{"compound": "AsI3P2Sr6", "space_group": "C2/m", "method": "r2SCAN+rVV10", "dNN(Sr–P) [Å]": 3.02, "dNN(Sr–As) [Å]": 3.06, "dNN(Sr–I) [Å]": 3.49}
{"compound": "FeTiV2", "space_group": "Immm", "method": "r2SCAN", "dNN(Ti–Fe) [Å]": 2.50, "closest V–V contact distance [Å]": 2.51}
{"compound": "NpO6SrTm", "space_group": "P-31c", "method": "r2SCAN", "dNN(Np–O) [Å]": 2.01, "dNN(Tm–O) [Å]": 2.21, "dNN(Sr–O) [Å]": 2.56}
{"compound": "FeMg14O16V", "space_group": "P4/mmm", "method": "r2SCAN+U", "dNN(Mg–O) [Å]": 2.07, "dNN(Fe–O) [Å]": 2.11, "dNN(V–O) [Å]": 2.11}
{"compound": "Ga2Pt2Sr", "space_group": "I4/mmm", "method": "r2SCAN", "dNN(Pt–Ga) [Å]": 2.54, "dNN(Sr–Pt) [Å]": 3.34}
{"compound": "BaSr2MnBr8", "space_group": "P2/m", "method": "r2SCAN+U+rVV10", "dNN(Mn–Br) [Å]": 2.70, "dNN(Sr–Br) [Å]": 3.03, "dNN(Ba–Br) [Å]": 3.15}
{"compound": "Br3InRb2", "space_group": "C2/c", "method": "r2SCAN+rVV10", "dNN(In–Br) [Å]": 2.92, "dNN(Rb–Br) [Å]": 3.40}
{"compound": "B2Ru2Y", "space_group": "Fddd", "method": "r2SCAN", "dNN(Ru–B) [Å]": 2.05, "dNN(Y–B) [Å]": 2.77}
{"compound": "MnSe (manganese selenide)", "space_group": "P4/nmm", "method": "r2SCAN+rVV10", "dNN(Mn–Se) [Å]": 2.53}
{"compound": "CoCuGa4Sc2", "space_group": "Amm2", "method": "r2SCAN", "dNN(Co–Ga) [Å]": 2.43, "dNN(Cu–Ga) [Å]": 2.47, "dNN(Sc–Co) [Å]": 2.68, "dNN(Sc–Cu) [Å]": 2.73}
{"compound": "CaCuS3Sr", "space_group": "Cmcm", "method": "r2SCAN", "dNN(Cu–S) [Å]": 2.28, "dNN(Ca–S) [Å]": 2.79, "dNN(Sr–S) [Å]": 3.02}
{"compound": "CuMgSbSe3", "space_group": "P21/m", "method": "r2SCAN", "dNN(Cu–Se) [Å]": 2.38, "dNN(Mg–Se) [Å]": 2.56, "dNN(Sb–Se) [Å]": 2.68}
{"compound": "Cl6LiTl3", "space_group": "P21/c", "method": "r2SCAN+rVV10", "dNN(Li–Cl) [Å]": 2.53, "dNN(Tl–Cl) [Å]": 2.59}
{"compound": "Ca2GaGe3Ir2", "space_group": "Cm", "method": "r2SCAN", "dNN(Ir–Ge) [Å]": 2.52, "dNN(Ir–Ga) [Å]": 2.56, "dNN(Ca–Ir) [Å]": 2.95}
{"compound": "Cu3I2O4Sr2", "space_group": "I4/mmm", "method": "r2SCAN+U", "dNN(Cu–O) [Å]": 1.96, "dNN(Sr–O) [Å]": 2.60, "dNN(Sr–I) [Å]": 3.35}
{"compound": "F8Sr2Y", "space_group": "P-1", "method": "r2SCAN", "closest F–F contact distance [Å]": 2.00, "dNN(Y–F) [Å]": 2.21, "dNN(Sr–F) [Å]": 2.44}